formula & space group & theory & remark & E_mix (ref. Zn2STe and Zn2SSe, both P-4m2) [meV/atom] \\
\hline
Zn6S3Te2Se & #5 & LDA & doubtful: it includes the strain energy of another functional's geometry & 3.388 \\